[r2SCAN+rVV10] clean anatase TiO2(101) with adsorbed C2H6, molecular adsorbate, areal density 0.86 nm⁻²: adsorption energy (negative if bound) = -0.35 eV
[HSE06] Cl on S's site beside Cl on S's site in the same plane in free-standing monolayer 2H-WS2 (remark: not checked against measurements): formation energy when neutral (from Cl2 gas and α-S) = 3.35 eV
[HSE06] interstitial H near the interface of SiO2 on the polar faces of 4H-SiC, 4.6 Å into the 4H-SiC from interface 1, the Si face, (0001), of 4H-SiC against SiO2, bonded to 1 C + 1 Si at charge +1, bonded to 3 Si at charge -1 (remark: one site in one model; its depth differs with its charge; this method missed its lab check): transition level above valence band of 4H-SiC (+1/-1) = 1.76 eV, transition level below conduction band of 4H-SiC (+1/-1) = 1.37 eV, transition level above valence band of amorphous SiO2 (+1/-1) = 3.87 eV, transition level below conduction band of amorphous SiO2 (+1/-1) = 3.60 eV
[r2SCAN+rVV10] amorphous SiOCN with 11% H (modelled as Si40O40N18C10H14), reaction Si-C + HF → Si-F + H-C of one molecule with one Si-C bond, at one 1.84 Å bond picked as typical, with the attacked Si bonded to 1 O and 3 C, and the leaving C to 2 H and 2 Si at angles of 105°, 109° and 114° to the bond (remark: barely checked against measurements; the glass is a bond-switching model; probably about 0.2 eV too low, to judge by coupled cluster on molecules): transition-state energy (relative to the free gas and the empty glass) = 1.52 eV, activation barrier (from the molecule's lowest state beside the bond) = 1.01 eV
[RPBE at r2SCAN's lattice] β-Si3N4 (P63/m), Mg on Si's site next to P on Si's site, charge -1, C1 symmetry, local vibrational mode: the 2nd highest of 4 found about its light atoms, mostly of atoms other than the defect's P (remark: further local modes may be missing): harmonic wavenumber = 1188 cm-1
[PBEsol] Si_Zr in TiN(111)/o-Hf0.5Zr0.5O2/TiN(111) (O excess of 5.6 nm⁻²), 6-fold O-coordinated site in o-Hf0.5Zr0.5O2, 3.2 Å from the outer electrode plane at interface 2, 6.3×10¹³ cm⁻² (remark: one site in one model; not checked against measurements): formation energy at the electrode's Fermi level (against Si and hcp Zr) = 2.34 eV
[rev-vdW-DF2] adlayer of dmbd on Ru(10-15), 1.35 nm² cell, dmbd: 2,3-dimethylbutadiene: work function (0.7 per nm²) = 4.37 eV, mean Bader charge per adsorbate (0.7 per nm²) = -0.37 e, work function (1.5 per nm²) = 3.98 eV, mean Bader charge per adsorbate (1.5 per nm²) = -0.42 e, work function (2.2 per nm²) = 3.68 eV, mean Bader charge per adsorbate (2.2 per nm²) = -0.44 e
[rev-vdW-DF2//r2SCAN+rVV10] otherwise hydrogen-terminated 4H-SiC(0001) surface with steps one bilayer high, reaction NH2* → NH* + H* (decomposition of an adsorbed fragment; the group's H moves to a surface C atom that is two bonds from its site) at two neighbouring atoms of a step's edge (C-NH2 and bare C), periodic surface cell, 2.62 nm² (remark: not checked against measurements; the reference surface relaxed to a lower form): reaction energy = -0.36 eV
[HSE06 on r2SCAN+rVV10 geometries] antipolar orthorhombic (Pbca) HfO2 with Al on 6.25% of the cation sites and compensating vacancies on 1.56% of the O sites, with the dopants filling adjacent cation planes in turn, normal to the polar phase's b axis, stress-free, Hf30Al2O63 cell (remark: not checked against measurements): energy relative to the polar Pca21 phase = 8.6 meV per formula unit
[r2SCAN with a full core hole] non-crystalline In-Ga oxide of metal composition In:Ga = 3:1, O atom (of a hydroxyl; neighbours In at 2.22 Å (which has 6 O), In at 2.26 Å (6 O), In at 2.60 Å (7 O); H at 0.975 Å; 0.97 Å from the defect) at interstitial H (charge +1; as a hydroxyl; nearest metals In at 2.6 Å, In at 2.7 Å, In at 2.8 Å, Ga at 2.9 Å and In at 3.5 Å), broadened by 1 eV, energy scale aligned to the experimental peak of ZnO (remark: such values missed their lab check; a learned potential made the glass): onset of the O K-edge absorption (where the cross-section reaches 0.25 Mb) = 533.51 eV, centroid of the O K-edge absorption (over 528 to 548 eV) = 538.91 eV, peak energy of the O K-edge absorption (1st of 2 peaks) = 535.7 eV, peak energy of the O K-edge absorption (2nd of 2 peaks) = 538.5 eV
[HSE06-D3(BJ)//r2SCAN+rVV10] H-passivated Ge(001)-(2×1), reaction SiH2Cl2(g) + H* → SiH2Cl* + HCl(g) (exchange with a surface group; the two bonds swap partners) at a surface Ge atom, periodic surface cell, 2.56 nm² (remark: not checked against measurements): adsorption energy before reaction (negative if bound) = -0.44 eV, reaction energy (from the separated reactants to the separated products) = 0.31 eV, reaction energy (from the separated reactants to the adsorbed products, before desorption) = 0.06 eV, desorption energy of the gaseous product = 0.25 eV
[PW6B95-D3(BJ)//ωB97X-D3(BJ)] GaF3 + HCl → GaClF2 + HF (gas-phase protonolysis) (remark: the same calculation in ωB97M-V missed its lab check on activation energies): activation enthalpy at 298 K (from separated reactants, singlet path) = -33.6 kJ/mol
[r2SCAN+rVV10] NiAl(110) with 1.1 Cl per nm² on the terrace, etch step *Ni + *Cl → NiCl(g) (the Ni is an adatom, and takes Cl from the terrace), 0.92 nm^2 surface supercell (remark: another form of the site takes a further ligand with no barrier): zero-point correction to the activation barrier = -0.01 eV
[rev-vdW-DF2//r2SCAN+rVV10] pristine TiN(100), reaction [C4H9S]* + Ru(EtCp)2 → EtCp* + [C4H9S]Ru(EtCp) (Ru(EtCp)2 = bis(ethylcyclopentadienyl)ruthenium) at a full inhibitor layer of butanethiol (bound by BuSH → C4H9S* + ½ H2; 5.6 per nm²), less one molecule per cell,, simulation cell cross-section 1.78 nm² (remark: not checked against measurements; from a constrained structure, not a true saddle; the reference layer relaxed to a lower form): transition-state energy (relative to the separated reactants) = 4.40 eV, activation barrier (from the adsorbed state) = 4.96 eV
[transition-state theory on r2SCAN+rVV10] methylated amorphous SiO2 with 2.8 × 10¹⁴ Si-CH3/cm² and 1.4 × 10¹⁴ OH/cm² (SiOCH model), reaction O-[C4H12NSi]* + Ru(acac)3 → O-Ru(acac)2* + [C4H12NSi]acac (Ru(acac)3 = tris(acetylacetonato)ruthenium) at a full inhibitor layer of bis(dimethylamino)dimethylsilane (bound by SiMe2(NMe2)2 + H* → SiC4H12N* + C2H7N; 0.7 per nm²), at a gas pressure of 10 Pa, in a 1.45 nm² simulation cell (remark: not checked against measurements; a higher saddle may lie on the way; crowded by its periodic images; one patch of a glass that a learned potential made; the slab may have a lower form; with estimated vibrations): log10 of the net rate per site in s⁻¹, ignoring competing reactions (150 °C) = -36.2, log10 of the net rate per site in s⁻¹, ignoring competing reactions (250 °C) = -30.2, log10 of the net rate per site in s⁻¹, ignoring competing reactions (350 °C) = -26.1
[HSE06] near-interfacial V_Si center in a HfO2-on-Si(001) stack, 4.6 Å into the Si from interface 1, the upper (001) face of Si against HfO2, at a site bonded to 4 Si, Fermi level at the VBM of Si, against Si (remark: one site in one model; the defect moves or rebonds away from this site; not converged with the cell's size; not checked against measurements): formation energy (charge -1) = 3.34 eV
[r2SCAN+rVV10] amorphous HfO2 bearing 6.7 OH groups per square nanometer, surface Hf atom (bonded to 6 O, and to 2 O of the adsorbate; 3.1 Å below the adsorbate-free surface's top heavy atom) beside reacted CF3COOH (split into C2F3O2 (on Hf) and H (on O)), adsorbed at a surface density of 0.84 × 10¹⁴ per cm² (remark: one small patch, and a learned potential made the glass; other products may be lower): shortest bond length Hf-O = 2.04 Å, longest bond length Hf-O = 2.34 Å, shortest bond length Hf-O (to the adsorbate) = 2.30 Å, longest bond length Hf-O (to the adsorbate) = 2.54 Å
[PBE0-D3(BJ)//ωB97X-D3(BJ)] pre-reaction complex of the gas-phase ligand exchange IrCl(CO)3 + BH3 → IrH(CO)3 + BH2Cl, multiplicity: singlet (remark: not checked against measurements): enthalpy at 298 K relative to the separated reactants = -43.5 kJ/mol
[DD-RSH-CAM] zinc-blende AlAs (F-43m), Fe on Al's site: distance from the Fe atom to its nearest neighbour, As (charge 0) = 2.48 Å, displacement of the Fe atom from the lattice site (charge 0) = 0.02 Å, distance from the Fe atom to its nearest neighbour, As (charge -1) = 2.51 Å, displacement of the Fe atom from the lattice site (charge -1) = 0.03 Å
[r2SCAN+rVV10//rev-vdW-DF2] dissociation of adsorbed HCOOH into adsorbed CHOH and O on Cl-precovered Mo(110) (5.3 Cl atoms per nm²), cell cross-section 1.12 nm^2 (remark: the same calculation in rev-vdW-DF2 missed its lab check on clean surfaces' barriers; the layer rearranges into a higher form than its reference, and a lower one may exist; the barrier may be too high, as the path starts above the reactants' lowest state): activation barrier from the adsorbed reactant = 0.40 eV
[rev-vdW-DF2//r2SCAN+rVV10] bis(1,4-di-tert-butyl-1,4-diazabutadiene)cobalt adsorbed on hydroxylated α-Al2O3(0001), with 15.3 bridging OH per nm², coverage 0.73 per nm², intact (remark: not checked against measurements): adsorption energy (negative if bound) = -0.93 eV
[r2SCAN] MgO (Fm-3m, no. 225), defect pair of boron substituting for magnesium and an interstitial hydrogen atom, q = +2, point group Cs: bond length H-O (at the defect) = 0.975 Å, distance H···O (to the nearest acceptor that the defect's H faces) = 2.305 Å, mean distance from B to 3 O neighbours (for the defect's B) = 1.401 Å, net spin moment = 0 μB
[ωB97M-V without VV10//ωB97X-D3(BJ)] gaseous Sn(O)H, name: hydridooxotin: dipole moment = 2.93 D
[B3LYP-D4/C-PCM] second transition state in the aqueous cleavage of the Si-N bond of SiF3-NHSiH3 (a cluster model of silicon nitride) by H3PO4 with H3O⁺, 3 further explicit waters, etchant at 1 mol/L, its parts already together, associative path; at this point: H transfer: Si-N distance (bond to the leaving group) = 1.777 Å, magnitude of the imaginary frequency = 830 cm-1